C6FeMnN6Rb2 (space group R-3m) / r²SCAN / formation energy -0.2 eV/atom